First-principles data

At the r2SCAN on HSE06 geometries level, a substitutional Ni impurity at the Ge site in rutile germania (No. 136) (charge -1, spin 1/2, about D2h symmetry, nucleus: O with 3 Ge at 1.86 to 1.89 Å, 4.38 Å from the atom with the most spin, mean of 2 alike) (remark: in a test radical the isotropic part was over 25% off the all-electron value) shows an isotropic ¹⁷O hyperfine coupling a of -12.6 MHz and an axial ¹⁷O hyperfine coupling b (A∥ = a + 2b) of -1.34 MHz.

At the DD-PBE0 on HSE06 geometries level, the Nb-Sr pair (Nb_Hf–Sr_Hf) in monoclinic hafnia (No. 14) (charge -2, spin 1/2, about C1 symmetry, nucleus: O with 3 Hf at 2.06 to 2.31 Å and 1 Nb at 2.32 Å, 2.32 Å from the atom with the most spin) shows an isotropic ¹⁷O hyperfine coupling a of -0.60 MHz, an axial ¹⁷O hyperfine coupling b (A∥ = a + 2b) of -2.84 MHz and a net spin on the atom (in its Voronoi cell) of 0.027 electrons.

According to HSE, the Ti-O pair (Ti_Zr–Oᵢ) in m-zirconium dioxide (charge -1, spin 1/2, about C1 symmetry, nucleus: O with 2 O at 2.04 to 2.34 Å and 3 Zr at 2.13 to 2.32 Å, part of the defect and with the most spin) (remark: this charge is never the stable one) has an isotropic ¹⁷O hyperfine coupling a of -58.5 MHz, an axial ¹⁷O hyperfine coupling b (A∥ = a + 2b) of -95.4 MHz, a quadrupole coupling eQVzz/h of ¹⁷O of -8.51 MHz, a field-gradient asymmetry η of 0.26, a net spin on the atom (in its Voronoi cell) of 0.591 electrons and a net s spin on the atom (in its PAW sphere) of 0.011 electrons.

At the DD-PBE0 on HSE06 geometries level, a substitutional Tc impurity at the Mg site in cubic MgO (magnesium oxide) (No. 225) (charge 0, spin 1/2, about D4h symmetry, nucleus: O with 6 Mg at 2.09 to 2.10 Å, 4.7 Å from the atom with the most spin, mean of 8 alike) shows an isotropic ¹⁷O hyperfine coupling a of -0.50 MHz, an axial ¹⁷O hyperfine coupling b (A∥ = a + 2b) of -0.20 MHz, a quadrupole coupling eQVzz/h of ¹⁷O of -0.05 MHz and a net spin on the atom (in its Voronoi cell) of 0.001 electrons.

At the HSE level, the Al-F pair (Al_Si–F_O) in zircon (ZrSiO₄) (charge -1, spin 1/2, about Cs symmetry, nucleus: O with 1 Si at 1.62 Å and 2 Zr at 2.14 to 2.27 Å, 2.27 Å from the atom with the most spin) shows an isotropic ¹⁷O hyperfine coupling a of 1.55 MHz, an axial ¹⁷O hyperfine coupling b (A∥ = a + 2b) of -0.66 MHz, a quadrupole coupling eQVzz/h of ¹⁷O of -3.20 MHz, a field-gradient asymmetry η of 0.51, a net spin on the atom (in its Voronoi cell) of 0.010 electrons and a net p spin on the atom (in its PAW sphere) of -0.001 electrons.

According to HSE, the C-Ca pair (C_O–Ca_Al) in alpha-aluminum oxide (charge 0, spin 1/2, about C1 symmetry, nucleus: O with 4 Al at 1.85 to 1.96 Å, 2.58 Å from the atom with the most spin) (remark: this charge is never the stable one) has an isotropic ¹⁷O hyperfine coupling a of -25.4 MHz, an axial ¹⁷O hyperfine coupling b (A∥ = a + 2b) of -7.22 MHz, a quadrupole coupling eQVzz/h of ¹⁷O of 2.50 MHz, a field-gradient asymmetry η of 0.84, a net spin on the atom (in its Voronoi cell) of 0.044 electrons and a net s spin on the atom (in its PAW sphere) of 0.003 electrons.

According to HSE, the Ti-vacancy pair (Ti_Hf–Va_Si) in tetragonal HfSiO₄ (hafnium silicate) (No. 141) (charge -1, spin 1/2, about C2v symmetry, nucleus: O with 1 O at 1.31 Å and 2 Hf at 2.14 to 2.81 Å, with the most spin, mean of 2 alike) has an isotropic ¹⁷O hyperfine coupling a of -43.5 MHz, an axial ¹⁷O hyperfine coupling b (A∥ = a + 2b) of -86.8 MHz, a net spin on the atom (in its Voronoi cell) of 0.496 electrons, a net s spin on the atom (in its PAW sphere) of 0.008 electrons and a net p spin on the atom (in its PAW sphere) of 0.409 electrons.

According to HSE, the C-Cl pair (C_O–Cl_O) in β-gallium(III) oxide (No. 12) (charge 0, spin 1/2, on the O site with 3 Ga at a mean 1.91 Å and the O site with 4 Ga at a mean 2.01 Å, about Cs symmetry, nucleus: O with 4 Ga at 1.86 to 2.14 Å, 2.79 Å from the atom with the most spin, mean of 2 alike) (remark: this charge is never the stable one) has an isotropic ¹⁷O hyperfine coupling a of -14.9 MHz, an axial ¹⁷O hyperfine coupling b (A∥ = a + 2b) of -5.69 MHz, a quadrupole coupling eQVzz/h of ¹⁷O of -2.94 MHz, a field-gradient asymmetry η of 0.89, a net spin on the atom (in its Voronoi cell) of 0.031 electrons and a net s spin on the atom (in its PAW sphere) of 0.002 electrons.

According to DD-PBE0 on HSE06 geometries, a substitutional Rh impurity at the Ti site in rutile titanium dioxide (No. 136) (charge 0, spin 1/2, about C2h symmetry, nucleus: O with 2 Ti at 1.93 to 1.98 Å and 1 Rh at 1.98 Å, 1.98 Å from the atom with the most spin, mean of 2 alike) has an isotropic ¹⁷O hyperfine coupling a of -3.10 MHz, an axial ¹⁷O hyperfine coupling b (A∥ = a + 2b) of -8.87 MHz, a quadrupole coupling eQVzz/h of ¹⁷O of -4.82 MHz and a net spin on the atom (in its Voronoi cell) of 0.048 electrons.

According to HSE, a substitutional Cu impurity at the Y site in cubic yttria (No. 206) (charge +1, spin 1/2, on the Y site with 6 O at a mean 2.28 Å, about C1 symmetry, nucleus: O with 1 Cu at 1.91 Å and 3 Y at 2.35 to 2.74 Å, 3.05 Å from the atom with the most spin) has an isotropic ¹⁷O hyperfine coupling a of -4.44 MHz, an axial ¹⁷O hyperfine coupling b (A∥ = a + 2b) of -4.95 MHz, a quadrupole coupling eQVzz/h of ¹⁷O of -7.79 MHz, a field-gradient asymmetry η of 0.14, a net spin on the atom (in its Voronoi cell) of 0.029 electrons and a net s spin on the atom (in its PAW sphere) of 0.001 electrons.

At the HSE level, the Ta-vacancy pair (Ta_Hf–Va_O) in ordered Hf₀.₅Zr₀.₅O₂ (No. 7) (polar orthorhombic phase, Hf and Zr in alternate (001) planes, charge -2, spin 1/2, on the O site with 1 Hf and 2 Zr at a mean 2.11 Å, about C1 symmetry, nucleus: O with 2 Hf at 2.13 to 2.24 Å and 2 Zr at 2.16 to 2.24 Å, 5.15 Å from the atom with the most spin) shows an isotropic ¹⁷O hyperfine coupling a of -7.68 MHz, an axial ¹⁷O hyperfine coupling b (A∥ = a + 2b) of -1.27 MHz, a quadrupole coupling eQVzz/h of ¹⁷O of -1.38 MHz, a field-gradient asymmetry η of 0.21, a net spin on the atom (in its Voronoi cell) of 0.008 electrons and a net s spin on the atom (in its PAW sphere) of 0.001 electrons.

At the DD-PBE0 on HSE06 geometries level, the Ga-N pair (Ga_In–N_O) in bixbyite indium(III) oxide (No. 206) (charge 0, spin 1/2, on the In site with 6 O at a mean 2.19 Å, about C1 symmetry, nucleus: O with 4 In at 2.15 to 2.22 Å, 2.88 Å from the atom with the most spin) shows an isotropic ¹⁷O hyperfine coupling a of -7.94 MHz, an axial ¹⁷O hyperfine coupling b (A∥ = a + 2b) of -5.26 MHz, a quadrupole coupling eQVzz/h of ¹⁷O of 1.15 MHz and a net spin on the atom (in its Voronoi cell) of 0.029 electrons.

According to DD-PBE0 on HSE06 geometries, Hf on La's site next to a vacancy of La in hexagonal La2O3 (P-3m1) (charge -1, spin 1/2, about C1 symmetry, nucleus: O with 1 O at 2.20 Å and 5 La at 2.50 to 2.86 Å, with the most spin) (remark: this charge is never the stable one; not fully relaxed) has an isotropic ¹⁷O hyperfine coupling a of -85.3 MHz, an axial ¹⁷O hyperfine coupling b (A∥ = a + 2b) of -81.4 MHz, a quadrupole coupling eQVzz/h of ¹⁷O of -8.01 MHz and a net spin on the atom (in its Voronoi cell) of 0.521 electrons.